{"compound": "tetragonal Ba₄H₄At₃I", "space_group": "I4mm", "method": "r²SCAN", "static dielectric constant": 10}
{"compound": "rhombohedral ordered In₀.₄Al₀.₆N", "space_group": "R3m", "system": "at 20 gigapascals", "method": "r²SCAN", "static dielectric constant": 9}
{"compound": "trigonal KInMo₂O₈", "space_group": "P3̄m1", "method": "r²SCAN", "static dielectric constant": 7}
{"compound": "rhombohedral ordered Zn₀.₂₅Mg₀.₇₅S₀.₇₅Se₀.₂₅", "space_group": "R3m", "system": "(112̄0) in-plane biaxial strain of +1%", "method": "r²SCAN", "static dielectric constant": 7}